First-principles data

PBEsol predicts that the Ge_In defect in SrLa2InN (P2/m) (substituted fraction x = 1/6) has an electronic density of states near the Fermi level (within about 0.4 eV) of 0.558 states/eV per atom.
MS-B86bl gives the Hf_Sc defect (12-fold site) in Sc6ZnTe2 (P-62m) (substituted fraction x = 1/18) an electronic density of states near the Fermi level (within about 0.4 eV) of 1.002 states/eV per atom.
PBEsol predicts that Cs3K2AuAs2 (R-3m) has a bulk modulus B of 19 GPa.
HSE06 gives a film, in (010) orientation, of NbW (approx. thickness: 11 Å, orientation: {100} (parent cubic basis), substitution: Ta for outermost W) a vacuum work function of 3.9 eV.
PBEsol gives Co4Ru2NiPdCu6 (Amm2) an E_f of 0.1 eV/atom.
PBEsol predicts that the (11-20) surface of RbKAg2Te2 (P-3m1) (11.8 Å film) has an E_vac − E_VBM of 4.4 eV.
HSE06 gives DyAgCu4 (I-4m2) a magnetic moment per atom of 0.9 μB/atom. In experiments on DyAgCu4 (AuBe5 type, F-43m), the saturation moment per atom is 1.47 μB (polycrystal, 4.2 K, extrapolated to infinite field, Faraday magnetization).
r2SCAN predicts that the (001) face of SrH4N2 (I41/amd) (d_slab = 13.6 Å) has a calculated Eg (direct) of 2.513 eV.
r2SCAN gives GdYSc2O6 (Pmn21) a magnetic moment per atom of 0.7 μB/atom.
MS-PBEl gives AuCuIn (I4mm) (remark: doubtful: it includes the strain energy of another functional's geometry) an E_f of -0.1 eV/atom.
r2SCAN predicts that the (11-20) surface of Cr2InCl6 (P-31m) (12.4 Å film) has a surface formation energy of 0.1 J/m^2.
HSE06 gives SrMg6Zn4 (P-6m2) an electronic density of states near the Fermi level (within about 0.4 eV) of 0.320 states/eV per atom.
PBEsol gives the neutral Fe_Ga defect (next to 10 Fe and 2 Ga) in Fe5Ga3 (Cmmm) (Fe-rich limit, 32-atom supercell) a formation energy of 0.3 eV.
r2SCAN gives Ti substituting for Cr in HfWCr4 (F-43m) (1 in 16) an energy of substitution of -0.3 eV.
TM predicts that melilite-type Be2Pr2GeO7 (remark: not the ground state) has a highest spin moment of any atom of 1.897 μB.
HSE06 predicts that the neutral V_Sr defect in Sr2Pd6BSi (C2/m) (30-atom simulation cell, with respect to the elemental phases) (remark: doubtful: it includes the strain energy of another functional's geometry) has a formation energy of 3.5 eV.